DFT results

Task: estimate the Boltzmann equation in r²SCAN result for SrWO4 [I41/amd, tetragonal] (temperature: 300).
Answer: mean lattice thermal conductivity in r2SCAN at 300 K 3.17 W/(m K), lattice thermal conductivity in its worst direction at 300 K by the Boltzmann equation in r2SCAN 2.97 W/(m K), ratio of the best direction's lattice thermal conductivity to the worst's at 300 K by the Boltzmann equation in r2SCAN 1.20, mean width of the phonons, as a share of their frequency, at 300 K by the Boltzmann equation in r2SCAN 3.98 % and share of the lattice thermal conductivity that is tunnelling between modes at 300 K by the Boltzmann equation in r2SCAN 8.24 %
Experimentally, SrWO4 (I41/a) has a thermal conductivity of 3 W/(m K) (single crystal, 298 K).

Q: What does DD-r²SCANH with spin-orbit coupling give for IrAsS [R3m, rhombohedral]?
A: The calculated band gap is 1.15 eV.

Task: estimate the r²SCAN, with a whole hole result for NH4Cl [P4/nmm, tetragonal].
Answer: cross-section at the first peak of the N K edge with a whole hole 7.456 Mb, first peak of the N K edge with a whole hole 405.8 eV, first inflection of the N K edge with a whole hole 405.3 eV and tallest peak of the N K edge with a whole hole 405.8 eV

Q: What does r²SCAN give for Be3V2O8 [R3]?
A: The formation energy is -2.67 eV/atom.

Task: estimate the r²SCAN result for Ba2MgTaO6 [Fm-3m, cubic].
Answer: root-mean-square Fermi velocity 1.91 10⁵ m/s

Task: estimate the r²SCAN result for Cs3WMoN5 [R3c] (temperature: 300).
Answer: lattice thermal conductivity in its best direction at 300 K by the Boltzmann equation in r2SCAN 0.96 W/(m K), mean lattice thermal conductivity with one isotope of each element at 300 K by the Boltzmann equation in r2SCAN 0.72 W/(m K), share of the heat-carrying phonons' scattering that is by four-phonon collisions at 300 K by the Boltzmann equation in r2SCAN 16.1 %, free path beyond which half of the heat is carried at 300 K by the Boltzmann equation in r2SCAN 12.1 nm, lattice thermal conductivity along a at 300 K by the Boltzmann equation in r2SCAN 0.59 W/(m K) and lattice thermal conductivity along b at 300 K by the Boltzmann equation in r2SCAN 0.59 W/(m K)

Q: What does HSE06 give for TmZr2Pt2AgSn3 [P3m1, trigonal] (remark: 4f levels left out)?
A: The calculated least direct gap is 1.55 eV and the calculated band gap with spin-orbit coupling is 0.57 eV.

Task: estimate the r²SCAN result for GdAgTi2O6 [Cmc21, orthorhombic] (remark: without LO-TO splitting).
Answer: highest zone-center phonon frequency 816 cm-1

Task: estimate the r²SCAN result for Gd2WO6 [P212121, orthorhombic].
Answer: formation energy -3.24 eV/atom
As measured, Gd2WO6 (C2/c) has a formation enthalpy of -2824 kJ/mol.

Task: estimate the r²SCAN result for Ca3MgGeN4 [Pnna, orthorhombic].
Answer: formation energy -0.94 eV/atom

Q: What does r²SCAN give for Sc6Si10O29 [P-1, triclinic]?
A: The density is 3.30 g/cm³, the energy above competing phases is 25 meV/atom and the cohesive energy is 6.71 eV/atom.

Task: estimate the r²SCAN result for La3CoO [Pnma, orthorhombic].
Answer: formation energy -1.23 eV/atom

Q: What does r²SCAN+rVV10 give for BaPdCu [P-6m2, hexagonal]?
A: The volume is 24.5 Å³/atom.

Q: What does r²SCAN+U give for Ba4SrFeSb2O12 [R-3m]?
A: The formation energy is -2.48 eV/atom.

Task: estimate the r²SCAN+U, with HSE06's ε∞ result for Ca4CrTiV2O12 [P-1, triclinic].
Answer: highest vibration at Γ, with the longitudinal shift 816 cm⁻¹ and largest principal refractive index 2.40

Task: estimate the r²SCAN result for FePdSe [P4/nmm].
Answer: bulk modulus 26 GPa

Q: What does HSE06, on the structure from r²SCAN+rVV10 give for SrGe5(P2Se6)3 [Pc, monoclinic]?
A: The electronic permittivity in HSE06 is 7.65.

Q: What does r²SCAN+rVV10 give for K3Mo2O7Br (0001) [P63/mmc, hexagonal]?
A: The ionization energy is 5.43 eV.

Q: What does r²SCAN give for HfTaNbON4 [Cmc21, orthorhombic]?
A: The formation energy is -1.77 eV/atom.

Q: What does a fit to the RPA's screening (on r²SCAN's bands) give for monoclinic NaSbS2 [C2/c, monoclinic]?
A: The inverse range of the screening is 1.18 Å⁻¹.

Task: estimate the r²SCAN+rVV10 result for Ir2AlGe2 [P3m1].
Answer: shear modulus 69 GPa and Young's modulus 185 GPa

Q: What does r²SCAN give for AgCu2TaTeSe3 [Cm, monoclinic]?
A: The shear modulus is 18 GPa and the Young's modulus is 45 GPa.

Q: What does r²SCAN give for Mg3ZnO4 [Pm-3m, cubic]?
A: The density is 4.46 g/cm³, the energy above competing phases is 22 meV/atom and the cohesive energy is 4.86 eV/atom.

Q: What does HSE06 give for InAl4P5 [I-4]?
A: The volume is 21.4 Å³/atom.